First-principles data

compound; symmetry; theory; energy separation between the VBM and the opposite-spin valence band edge [eV]
Ba5Ta4O15; P-3m1; a calculation of effective masses (r2SCAN on HSE06's structure, without spin-orbit coupling); 0.00
Dy2GeI2; R-3m; a calculation of effective masses (r2SCAN on HSE06+D3's structure, without spin-orbit coupling); 0.00
BaMgO2; P3_121, #152; a calculation of effective masses (r2SCAN on HSE06's structure, without spin-orbit coupling); 0.00